Calculated properties

## Pd5Cu4 [I4/mmm]
BEEF-vdW results
N(E) within ~0.4 eV of EF: 0.907 states/eV per atom

## triclinic rubidium hydrogen selenate [P1, #1], F_O (site 5 of 12), 4.17% F
r2SCAN meta-GGA results
M_tot per cell: 1 μ_B
maximum atom-resolved spin moment: 0.233 μ_B

## hexagonal Al3 As2 Sb1 [P63mc, #186]
r2SCAN meta-GGA results
remark: doubtful
average electron effective mass: 0.36 m0

## orthorhombic Y2ScInN4 (yttrium scandium indium nitride) [Pmm2, #25], (110) face, 8.4 Å film
HSE06 hybrid DFT results
calculated minimum vertical band gap: 1.087 eV

## rhombohedral MgY3O (magnesium yttrium oxide) [R-3m, #166], Pb_Mg, 1 in 7
DFT (PBEsol) results
ΔE_sub: -1.5 eV

## W2O3I2Br2 [P1]
HSE06 hybrid DFT results
remark: doubtful: it includes the strain energy of another functional's geometry
ΔE_mix vs. C2/m W2O3I4 and C2/m W2O3Br4: -3.045 meV per atom

## monoclinic intermetallic CoNi4Al5 (100) [C2/m, #12], 11.7 Å film
r2SCAN+rVV10 results
work function Φ: 4.4 eV

## tetragonal nickel monoaluminide [I41/amd, #141], Zn_Al, 1 in 18
r2SCAN+rVV10 results
N(E) within ~0.4 eV of EF: 0.281 states/eV per atom

## Hf2Co3Al [P63/mmc], (10-10) surface, 8.7 Å film
DFT (PBEsol) results
E_surf: 2.7 J/m2

## intermetallic PtAu3, (11-20)-cut slab, about 7 Å thick ({110} on the underlying cubic axes), with Li for the outermost Au
HSE06 hybrid DFT results
calculated bandgap energy: 0.0 eV

## wolframite-type MgMoO4 [P2/c], Re substituting for Mg, 1 in 4
r2SCAN meta-GGA results
remark: doubtful: two programs disagree under PBEsol
ΔE_sub: 5.5 eV

## tetragonal intermetallic Au2Cu (001) [I4/mmm, #139], 22.9 Å film
r2SCAN meta-GGA results
average nearest-neighbour interatomic distance: 2.679 Å
slab thickness between the outermost nuclei: 20.87 Å
shortest interatomic distance d_min: 2.659 Å

## MoSi2-type Ti2Pd [I4/mmm, #139], Sr_Ti, 1 in 18
r2SCAN meta-GGA results
unit-cell edge length a: 3.143 Å
c: 10.03 Å
doped-site bond distance d_avg, averaged over the 14 nearest neighbours: 3.074 Å
relative change in volume per atom: 3.706 %

## tetragonal La4YSe5 (lanthanum yttrium selenide) [I4/mmm, #139], (110) face, 6.0 Å film
HSE06 hybrid DFT results
calculated bandgap energy: 0.0 eV

## Y2Sc2O [P4/mmm], neutral Sc-on-Y antisite, 30-atom cell, from the pure elements
r2SCAN+rVV10 results
defect formation enthalpy ΔHf: 0.3 eV

## CdZn2O3 [I-4m2], (100) surface, 6.6 Å film
r2SCAN+D4 results
E_vac − E_VBM: 5.8 eV

## NiAl2O4 [I41/amd], Mo substituting for Al, 1 in 8
DFT (PBEsol) results
remark: doubtful
N(E) within ~0.4 eV of EF: 0.374 states/eV per atom
spin polarization near the Fermi level: -99.72 %
M_tot per cell: 5 μ_B
maximum atom-resolved spin moment: 1.443 μ_B

## Mo6CoRh [Pm-3]
SevenNet-0 (machine-learned potential) results
isotropic shear modulus μ (Hill approximation): 67.18 GPa
Hill-averaged Young's modulus: 186.4 GPa
highest Γ-point phonon frequency of the simulation cell: 241.0 cm^-1
ΔE_mix vs. Pm-3n Mo3Rh and Pm-3n Mo3Co: 19.61 meV per atom
VRH Poisson's ratio: 0.387
polycrystalline longitudinal sound velocity: 6.020 km/s

## monoclinic Sc2FeC2 (scandium iron carbide) [C2/m, #12], Ni_Fe, 1 in 6
HSE06 hybrid DFT results
N(E) within ~0.4 eV of EF: 0.290 states/eV per atom
spin polarization near the Fermi level: -11.18 %
M_tot per cell: 9.518 μ_B
maximum atom-resolved spin moment: 2.164 μ_B

## Cr3Si-type triniobium aluminide, Ir_Nb, 1 in 24
HSE06 hybrid DFT results
N(E) within ~0.4 eV of EF: 0.811 states/eV per atom

## monoclinic HfZrMoO6 (hafnium zirconium molybdenum oxide) [Cm, #8]
DFT-LDA results
maximum atom-resolved spin moment: 0.979 μ_B

## hexagonal intermetallic AuCu3 [P63/mmc, #194], Cu_Au^{×}, 24-atom cell
HSEsol results
remark: doubtful
N(E) within ~0.4 eV of EF: 0.256 states/eV per atom

## monoclinic Li3Ba2TaN4 (lithium barium tantalum nitride) [C2/c, #15], (001) face, 19.2 Å film
HSE06 hybrid DFT results
calculated bandgap energy: 2.4 eV

## orthorhombic MoPd2Ge3 (molybdenum palladium germanide) [Pmc21, #26], (110) face, 10.0 Å film
HSE12s results
N(E) within ~0.2 eV of EF: 0.354 states/eV per atom